Compound & Space group & Case & Theory & Remark & Result & measured \\
\hline
W2GeSi3 & Amm2 & -3% biaxial strain in the (100) plane & PET-OMAD-S (machine-learned potential) & - & volume 13.1 Å³ per atom & - \\
anatase-type ZrO2 & I41/amd, tetragonal & - & WC & - & calculated band gap 3.91 eV & ZrO2 (phase not stated): band gap = 5.8 eV \\
RbBr & Pm-3m, cubic & +4.5% shear strain between [001] and [110] & GW (G0W0 from PBE) & - & calculated smallest direct gap 7.042 eV & unstrained RbBr (rocksalt, Fm-3m): band gap = 7.4 eV \\
Hf2ZrTiS2Se6 & Cm, monoclinic & -0.75% biaxial strain in the (100) plane & rev-vdW-DF2 & - & volume 23.2 Å³ per atom & - \\
La2Au4CdGe & R-3m, rhombohedral & - & SevenNet-l3i5 (machine-learned potential) & doubtful: it relaxed to a cell whose proportions differ from the given one's by over 8%; without LO-TO splitting & highest zone-center phonon frequency 124 cm⁻¹ & - \\
SrPbSn2O6 & P4/mmm, tetragonal & - & GGA-PBE & doubtful & hole mass (harmonic mean over directions) 1.383 m_e & - \\
BaZrIn6 & P4/mmm & +2% uniaxial strain along [001], other dimensions held & revPBE & - & calculated band gap 0.00 eV & - \\
La2MnCoPb2 & P-4m2 & - & GGA-PBEsol & - & volume 24.9 Å³ per atom & - \\
ZrTa3Si4 & Pm & - & PET-OMAD-S (machine-learned potential) & without LO-TO splitting & highest zone-center phonon frequency 430 cm⁻¹ & - \\
Hf2NbTiO8 & P-42m & - & GGA-PBE & doubtful: it includes the strain energy of another functional's geometry & formation energy -3.21 eV per atom & - \\
SrYCo4O7 & C2 & - & PBE+U & - & net magnetic moment 0.00 μB per atom & - \\
BaLiAgGeSe4 & I-4 & +1% uniaxial strain along [001] & GGA-PBEsol & - & energy relative to the unstrained cell 0.227 meV/atom; uniaxial stress, positive in tension 0.284 GPa & - \\
LiSi2N3 & Cmc21, orthorhombic & - & GLLB-SC & - & calculated smallest direct gap 8.588 eV & - \\
Pb2MgSeTe2 & P-3m1, trigonal & - & GGA-PBE & - & density 6.976 g/cm³; mean distance to the nearest neighbour 3.061 Å; lattice constant a 4.420 Å; lattice constant c 10.88 Å; mean distance from the Mg site to its 6 nearest neighbours 3.021 Å & - \\
delafossite LuAgO2 & R-3m, rhombohedral & - & GGA-PBEsol & without LO-TO splitting & highest zone-center phonon frequency 620 cm⁻¹ & - \\
VS2 & - & isolated sheet, +2% biaxial strain in its plane & r²SCAN & - & net magnetic moment 0.33 μB per atom & - \\
ScGaO3 & P63/mmc, hexagonal & +1% uniaxial strain along [0001] & GGA-PBEsol & - & volume 11.0 Å³ per atom & - \\
CrTaS4 & Cmmm & +0.75% uniaxial strain along [010] & MACE-MPA-0 (machine-learned potential) & - & volume 19.3 Å³ per atom & - \\
Al3NPAs & P3m1 & - & PET-OMat-S (machine-learned potential) & - & bulk modulus 88 GPa & - \\
Hf4ZrC4O & R3m, rhombohedral & - & MACE-MPA-0 (machine-learned potential) & - & formation energy -1.38 eV per atom & - \\
Ba2PbTiO6 & Fm-3m, cubic & - & PW91 & - & calculated band gap 0.95 eV & - \\
BaCaTi2O6 & Amm2, orthorhombic & - & r²SCAN & - & mean electron effective mass 0.76 electron masses & - \\
Sn2NBr & - & isolated sheet, +0.8% uniaxial strain in its plane, at right angles to a shortest lattice vector & PET-OMAD-S+D3(BJ) (machine-learned potential) & - & energy relative to the unstrained cell 0.250 meV/atom; uniaxial stress, positive in tension 0.438 N/m & - \\
Sr3AlNbO7 & I4mm, tetragonal & - & GGA-PBEsol & - & lattice constant a 3.898 Å; lattice constant c 20.54 Å; density 5.266 g/cm³; mean distance to the nearest neighbour 2.072 Å & - \\